Computed values

Task: estimate the LDA result for ZrTiSe₂S₂ in P2/m, #10 (remark: doubtful: it includes the strain energy of another functional's geometry).
Answer: ΔE_mix vs. P2/m ZrTiS₄ and P2/m ZrTiSe₄ 10.01 meV/atom

Task: estimate the HSE06+D3(BJ) result for Zr₂Ti₂Se₇S in Cm, #8 (remark: doubtful: the cell and its end members may not have kept one structure).
Answer: ΔE_mix vs. P2/m ZrTiS₄ and P2/m ZrTiSe₄ 2.449 meV/atom